Simulation summary

orthorhombic RuTiGe2O8 (Imm2, #44); GGA-PBE; average distance between Ge and its 6 nearest neighbours: 1.932 angstrom
orthorhombic MgGe2ZnO4 (Cmmm, #65); GGA-PBE; average distance between Ge and its 6 nearest neighbours: 2.299 angstrom
monoclinic SnHfGe2O8 (Cm, #8); GGA-PBE; average distance between Ge and its 6 nearest neighbours: 1.933 angstrom
monoclinic Zn2Cd2SiGeS8 (C2/m, #12); GGA-PBE; average distance between Ge and its 6 nearest neighbours: 2.472 angstrom; average distance between Si and its 6 nearest neighbours: 2.375 angstrom